Computed values

Hf5Se (#12) | PBEsol | V/N 20.3 Å^3/atom
InGa2AsBi2 (I-4m2) | PET-MAD-S 1.6 (machine-learned potential) | isotropic shear modulus μ (Hill approximation) 23.36 GPa | isotropic Young's modulus in the Voigt–Reuss–Hill (VRH) scheme 59.50 GPa | elastic stiffness constant C11 75.89 GPa | elastic stiffness constant C12 23.44 GPa | elastic stiffness constant C13 32.70 GPa | elastic stiffness constant C33 64.54 GPa
RhPt2Zn (#65), ε_biax = -3% in the (001) plane | HSEsol | near-Fermi-level density of states (DOS, window half-width ≈ 0.2 eV) 0.539 states/eV per atom | mean Fermi velocity ⟨v_F⟩ 6.212 10⁵ m/s | strain energy per atom 33.26 meV/atom | average of the two in-plane principal stresses (tension taken as positive) -14.01 GPa
ScSn (#63) | r2SCAN | lowest Γ-point phonon frequency excluding acoustic modes (imaginary reported as negative) 71.97 cm^-1
La2FeZnO6 (#148), pressurized to 15 GPa | PBEsol | near-Fermi-level density of states (DOS, window half-width ≈ 0.2 eV) 0.515 states/eV per atom | spin polarization near the Fermi level -100 % | maximum site-projected spin moment 1.593 μ_B
27R-carborundum (#160) | HSE06 | calculated minimum direct energy gap 4.205 eV; vs measured: SiC (3C, F-43m): smallest direct gap 6.0 eV (298 K)
Mo3Rh2Pt (P3m1) | r2SCAN | c-axis resistivity–mean free path product 16.20 10⁻¹⁶ Ω m²
WGeSi (P-62m) | PBEsol | V/N 15.1 Å^3/atom
Ca3SeTe2 (#71) | PET-MAD-S 1.6 (machine-learned potential) | lowest Γ-point phonon frequency excluding acoustic modes (imaginary reported as negative) 75.28 cm^-1
Cu2SiS2Se (Imm2), on the lattice of Cu2GeS2Se | HSE06 | calculated bandgap 1.20 eV
MgHfPd2 (#123) | r2SCAN | V/N 17.4 Å^3/atom
Al5PAs4 (R3m) | PBEsol | V/N 22.3 Å^3/atom
ordered In0.75Al0.25P0.5Sb0.5 (#25) | PET-MAD-S 1.6 (machine-learned potential) | lowest Γ-point phonon frequency excluding acoustic modes (imaginary reported as negative) 37.10 cm^-1
Sc3Ru2Pt (#123) | PBEsol | basal-plane resistivity due to electron-phonon scattering at 300 K 6.174 μΩ-cm | e-ph resistivity at 300 K (I ∥ c) 5.943 μΩ-cm | electron-phonon mass enhancement parameter λ 0.133 | electron mean free path λ (300 K) 24.68 nm
NbMnIrNi (Pmmm) | optB86b-vdW (remark: doubtful: it includes the strain energy of another functional's geometry) | enthalpy of formation -0.32 eV/atom
B3AlP3As (#38), pressurized to 1.5 GPa | PBEsol | lowest Γ-point phonon frequency excluding acoustic modes (imaginary reported as negative) 45.83 cm^-1
ZrMoSe3Te (#156), (0001) in-plane biaxial strain of +1%, no out-of-plane cell relaxation | r²SCAN+rVV10 (remark: without LO-TO splitting) | highest-frequency Γ mode without LO–TO splitting 322 cm^-1
Mn2PtGe (P4/mmm) | r²SCAN+SOC | net magnetic moment μ 1.97 μ_B/atom
IrAgCu6 (#123) | PET-MAD-S 1.6 (machine-learned potential) | enthalpy of formation 0.08 eV/atom
Sc2InGaN4 (P4mm) | M06-SX | calculated bandgap 1.74 eV
mercuric molybdate (#15), +2.4% [100] uniaxial strain | r²SCAN0 | calculated minimum direct energy gap 4.654 eV
CoPtNi2 (#22) | PBEsol | V/N 11.7 Å^3/atom
LiAgGa2S4 (#121), ε_biax = +2.4% in the (001) plane | HISS | lowest Γ-point phonon frequency excluding acoustic modes (imaginary reported as negative) 68.09 cm^-1
Ti5Al (#65) | HSE06 | near-Fermi-level density of states (DOS, window half-width ≈ 0.2 eV) 0.841 states/eV per atom
Hf2ZrTaTi8 (#12) | PBEsol | near-Fermi-level density of states (DOS, window half-width ≈ 0.4 eV) 1.157 states/eV per atom | isotropic shear modulus μ (Hill approximation) 47.78 GPa | isotropic Young's modulus in the Voigt–Reuss–Hill (VRH) scheme 126.9 GPa | maximum zone-centre phonon frequency ω_max of the modelled cell 263.9 cm^-1 | energy relative to the composition-weighted average of HfZrTi4 and HfTaTi4 in their Immm forms 3.243 meV/atom | Poisson's ratio (Voigt–Reuss–Hill average) 0.328
NbV3Pd8 (#12) | PET-OMat-S (machine-learned potential) | enthalpy of formation -0.31 eV/atom
ordered Sn0.5Ge0.4Si0.1 (#44) | SG4 | V/N 27.9 Å^3/atom
BaAu2BAs (#107) | r2SCAN | near-Fermi-level density of states (DOS, window half-width ≈ 0.2 eV) 0.282 states/eV per atom | direction-averaged Drude plasma frequency 2.749 eV | basal-plane Drude plasma energy ħω_p 3.291 eV | Drude plasma frequency for light polarized along c 1.002 eV | (ρλ)_avg over directions 35.03 10⁻¹⁶ Ω m² | ρλ figure of merit for basal-plane transport 25.79 10⁻¹⁶ Ω m²
AgSnBi (#216) | PBEsol | bulk elastic modulus 65 GPa
KLiSe (P-6m2) | QSGW | calculated bandgap 4.52 eV
ordered Be2Zn0.5Cd0.5Se3 (#1) | PBEsol | enthalpy of formation -0.71 eV/atom
TiAuZnAl (F-43m) | PBEsol | V/N 15.5 Å^3/atom